Simulation summary

With r2SCAN+U, we obtain for Ba3U2O7 (No. 5) an effective valence band density of states (300 K) of 9.5e+19 per cm³ and a separation of the two highest valence bands in the VBM spin channel of 0.01 eV.
With r2SCAN+rVV10, we obtain for (H3O)Na3(UO2)2(SeO3)4·H2O (P-1) an effective valence band density of states (300 K) of 4.8e+20 per cm³ and an energy separation ΔE to the next valence band of 0.00 eV.
With r2SCAN meta-GGA, we obtain for LiPuSe2 (R-3m) an effective valence band density of states (300 K) of 9.8e+18 per cm³, a separation of the two highest valence bands in the VBM spin channel of 0.64 eV and an absolute VBM↑–VBM↓ separation of 1.56 eV.
With r2SCAN meta-GGA, we obtain for Li2ScNpSe4 (No. 10) an effective valence band density of states (300 K) of 2.6e+19 per cm³, a separation of the two highest valence bands in the VBM spin channel of 0.21 eV and an absolute VBM↑–VBM↓ separation of 1.63 eV.
With r2SCAN+rVV10, we obtain for C12H8CuN4O2 (No. 2) an effective valence band density of states (300 K) of 5.5e+20 per cm³, a separation of the two highest valence bands in the VBM spin channel of 0.00 eV and an absolute VBM↑–VBM↓ separation of 0.30 eV.
With r2SCAN meta-GGA, we obtain for GdClF2 (No. 63) an effective valence band density of states (300 K) of 3.5e+20 per cm³, a separation of the two highest valence bands in the VBM spin channel of 0.52 eV and an absolute VBM↑–VBM↓ separation of 0.04 eV.
With r2SCAN+U, we obtain for LaNiTeO6 (No. 5) an effective valence band density of states (300 K) of 2.1e+20 per cm³, a separation of the two highest valence bands in the VBM spin channel of 0.79 eV and an absolute VBM↑–VBM↓ separation of 0.66 eV.
With r2SCAN+rVV10, we obtain for C4H18Cl3GdN6O8 (No. 15) an effective valence band density of states (300 K) of 1.4e+21 per cm³, a separation of the two highest valence bands in the VBM spin channel of 0.00 eV and an absolute VBM↑–VBM↓ separation of 0.00 eV.
With r2SCAN+U+rVV10, we obtain for KIn2TiBr6 (No. 2) an effective valence band density of states (300 K) of 4.7e+19 per cm³, a separation of the two highest valence bands in the VBM spin channel of 0.60 eV and an absolute VBM↑–VBM↓ separation of 0.57 eV.
Calculations on RbLi2SnF8 (No. 2) with r2SCAN meta-GGA yield an effective valence band density of states (300 K) of 8.5e+20 per cm³, a separation of the two highest valence bands in the VBM spin channel of 0.16 eV and an absolute VBM↑–VBM↓ separation of 0.40 eV.
Calculations on BaMn3Fe3O11 (Cmcm) with r2SCAN+U yield an effective valence band density of states (300 K) of 1.7e+20 per cm³, a separation of the two highest valence bands in the VBM spin channel of 0.00 eV and an absolute VBM↑–VBM↓ separation of 1.02 eV.
Calculations on NaNi2IO6 (No. 146) with r2SCAN+U yield an effective valence band density of states (300 K) of 9.9e+20 per cm³, a separation of the two highest valence bands in the VBM spin channel of 0.00 eV and an absolute VBM↑–VBM↓ separation of 0.16 eV.
With r2SCAN+U, we obtain for RbVF4 (No. 15) an effective valence band density of states (300 K) of 4.2e+20 per cm³ and a separation of the two highest valence bands in the VBM spin channel of 0.03 eV.
With r2SCAN+U, we obtain for Na2GaMoF8 (No. 65) an effective valence band density of states (300 K) of 1e+21 per cm³, a separation of the two highest valence bands in the VBM spin channel of 0.00 eV and an absolute VBM↑–VBM↓ separation of 2.83 eV.
With r2SCAN meta-GGA, we obtain for Na2Hg(HF2)F4 (No. 58) an effective valence band density of states (300 K) of 6.6e+20 per cm³, a separation of the two highest valence bands in the VBM spin channel of 0.00 eV and an absolute VBM↑–VBM↓ separation of 0.90 eV.
With r2SCAN+rVV10, we obtain for Li2AgNpCl8 (No. 2) an effective valence band density of states (300 K) of 3e+20 per cm³, a separation of the two highest valence bands in the VBM spin channel of 0.04 eV and an absolute VBM↑–VBM↓ separation of 0.10 eV.